Crystal; Symmetry; Functional; Result
C10H16Br6In2P2; Pm, No. 6; r2SCAN+rVV10; bulk modulus K 9 GPa
MgHf2In3; Cmmm, No. 65; DFT-r2SCAN; worst-axis resistivity scaling figure of merit ρ_0 × λ 22.5 ×10⁻¹⁶ Ω m²
hafnium oxide; Pbca, No. 61; r2SCAN shifted to the HSE06 gap; "optical absorption edge at 1 μm⁻¹ (direct transitions only) 5.74 eV; calculated optical absorption onset relative to E_g 0.08 eV; optical absorption edge at 10 μm⁻¹ (direct transitions only) 6.55 eV; coefficient of direct absorption for 589 nm light 0.00 per μm; ideal solar cell efficiency for a 0.5 μm thick absorber with direct absorption only 0.0 %"
Y2Cu3Zn2; C2/m, No. 12; DFT-r2SCAN; "interband part of Im ε(ω) at a photon energy of 0.5 eV 86; interband part of Im ε(ω) at a photon energy of 0.75 eV 60; interband part of Im ε(ω) at a photon energy of 1 eV 40; interband part of Im ε(ω) at a photon energy of 1.25 eV 26; interband part of Im ε(ω) at a photon energy of 1.5 eV 19; interband part of Im ε(ω) at a photon energy of 2 eV 13"
Au2Al; Cmc21, No. 36; DFT-r2SCAN; "Drude plasma frequency 3.80 eV; root-mean-square Fermi velocity 7.18 ×10⁵ m/s; bulk resistivity × electron mean free path 27.1 ×10⁻¹⁶ Ω m²; smallest principal plasma frequency 3.49 eV; largest principal value of ω_p 4.19 eV; best-axis ρλ 23.0 ×10⁻¹⁶ Ω m²"
W4Mn3; P6/mmm, No. 191; DFT-r2SCAN; "Drude plasma frequency 2.43 eV; root-mean-square Fermi velocity 2.37 ×10⁵ m/s; bulk resistivity × electron mean free path 21.8 ×10⁻¹⁶ Ω m²; smallest principal plasma frequency 2.14 eV; largest principal value of ω_p 2.92 eV; best-axis ρλ 18.3 ×10⁻¹⁶ Ω m²"
Sc8Ru2Al; Imm2; DFT-r2SCAN; "zz component of the Ru electric-field-gradient tensor in its principal axis system 7.77 ×10²¹ V/m²; EFG asymmetry (Ru) 0.70; abs(C_Q) for Ru 86.4 MHz; highest Ru NQR frequency 24.0 MHz; zz component of the Al electric-field-gradient tensor in its principal axis system -0.86 ×10²¹ V/m²; EFG asymmetry (Al) 0.78"
Sr10Cu5W4MoO30; I4/m, No. 87; r2SCAN+U; total magnetic moment per atom 0.0 Bohr magnetons per atom
YPSe3S; P-1; r2SCAN+rVV10; bulk modulus K 21 GPa
Cu2Ag5Au5; C2/m; DFT-r2SCAN; "zz component of the Cu electric-field-gradient tensor in its principal axis system -0.41 ×10²¹ V/m²; EFG asymmetry (Cu) 0.26; abs(C_Q) for Cu 2.21 MHz; highest Cu NQR frequency 1.12 MHz"
LaFeCo2; R-3m; DFT-r2SCAN; "La 5d orbital occupancy per atom 2.3; occupied La 5d band centre relative to E_F -2.01 eV; La 4f orbital occupancy per atom 0.2; occupied La 4f band centre relative to E_F -1.50 eV; Fe 3d orbital occupancy per atom 6.7; occupied Fe 3d band centre relative to E_F -2.26 eV"
Ba2TaAs3; Cmcm, No. 63; r2SCAN+rVV10; "As 4p orbital occupancy per atom 4.1; occupied As 4p band centre relative to E_F -2.92 eV"